ZnRhSr in Pnma by r2SCAN -> unscreened plasma energy of free electrons 3.57 eV, least unscreened plasma energy over polarisations 3.01 eV, lowest plasmon 6.21 eV, plasmonic quality −ε1/ε2 at 633 nm 0.01, sunlight absorbed by an opaque piece 44 %, daylight through a 10 nm film 27 %
Y6Zn5Ga in Cmmm by r2SCAN -> unscreened plasma energy of free electrons 3.42 eV, least unscreened plasma energy over polarisations 3.29 eV, lowest plasmon 12.93 eV, sunlight absorbed by an opaque piece 47 %, daylight through a 10 nm film 24 %, width of hyperbolic range 0.00 eV
Pt<sub>3</sub>CuO<sub>6</sub> in Cmmm by r2SCAN+U -> unscreened plasma energy of free electrons 1.88 eV, least unscreened plasma energy over polarisations 0.94 eV, lowest plasmon 0.81 eV, width of clear window above plasmon 0.14 eV, sunlight absorbed by an opaque piece 68 %, daylight through a 10 nm film 47 %
Sn<sub>2</sub>Pt<sub>2</sub>Ba in P4/nmm by r2SCAN -> unscreened plasma energy of free electrons 4.31 eV, least unscreened plasma energy over polarisations 2.84 eV, lowest plasmon 11.83 eV, plasmonic quality −ε1/ε2 at 633 nm 0.75, sunlight absorbed by an opaque piece 38 %, daylight through a 10 nm film 37 %